First-principles data

Within r²SCAN+rVV10, the Mo–W antisite pair in ordered W$_{0.25}$Mo$_{0.75}$Se$_2$ (P$\bar{6}$m2) (charge: 0) is found to have a formation energy of a close antisite pair of -0.03 eV. Within r²SCAN+rVV10, the Cd–Te antisite pair in cadmium telluride (CdTe) (charge: 0) is found to have a formation energy of a close antisite pair of 4.88 eV. Within r2SCAN meta-GGA, the interchange of one Co atom and one In atom in InCo<sub>2</sub>Sm (Pmma) (charge: 0) is found to have a formation energy of a close antisite pair of 1.18 eV. Within r2SCAN meta-GGA, the Ga–Mg antisite pair in LaMgGa intermetallic (P$\bar{6}$2m) (charge: 0) is found to have a formation energy of a close antisite pair of 1.02 eV. The Ge–Te antisite pair in HfGeTe (P4/nmm) (charge: 0) was studied in r2SCAN meta-GGA, where its formation energy of a close antisite pair equals 2.84 eV. The Hf–Sr antisite pair in orthorhombic strontium hafnate (Pnma) (charge: 0) was studied in r2SCAN meta-GGA, where its formation energy of a close antisite pair equals 4.59 eV. Within r2SCAN meta-GGA, Ni and Si on each other's sites in CaNi2Si (P63/mmc) (charge: 0) is found to have a formation energy of a close antisite pair of 1.53 eV. Fe and Nb on each other's sites in NbFe6Ge6 (P6/mmm) (charge: 0) was studied in r2SCAN meta-GGA, where its formation energy of a close antisite pair equals 2.36 eV. The B–Ca antisite pair in CaB$_2$O(OH)$_6$·2H$_2$O (P$\bar{1}$) (charge: 0) was studied in r²SCAN+rVV10 (remark: ends as another defect, in which an exchanged atom lies far from the site that it was given), where its formation energy of a close antisite pair equals 3.24 eV. The C–N antisite pair in Ti$_4$CN$_3$ (Pm$\bar{3}$m) (charge: 0) was studied in r2SCAN meta-GGA, where its formation energy of a close antisite pair equals -0.01 eV. The Sr–Zn antisite pair in Sr$_2$ZnO$_3$ (strontium zinc oxide) (Pnma) (charge: 0) was studied in r2SCAN meta-GGA (remark: ends as another defect, in which an exchanged atom lies far from the site that it was given), where its formation energy of a close antisite pair equals 2.21 eV. The Al–Ge antisite pair in Al$_{10}$Ge$_2$O$_{19}$ (Cmc2$_1$) (charge: 0) was studied in r2SCAN meta-GGA, where its formation energy of a close antisite pair equals -1.50 eV. Within r2SCAN meta-GGA, the Nb–Sb antisite pair in half-Heusler NbCoSb (charge: 0) is found to have a formation energy of a close antisite pair of 0.21 eV. The Cu–Pb antisite pair in Hf$_5$CuPb$_3$ intermetallic (P6$_3$/mcm) (charge: 0) was studied in r2SCAN meta-GGA, where its formation energy of a close antisite pair equals 1.25 eV. Within r2SCAN meta-GGA, the Sn–V antisite pair in V$_5$Sn intermetallic (Cmmm) (charge: 0) is found to have a formation energy of a close antisite pair of -0.04 eV. Within r2SCAN meta-GGA, Si and Y on each other's sites in β-Y2Si2O7 (C2/m) (charge: 0) is found to have a formation energy of a close antisite pair of 4.34 eV.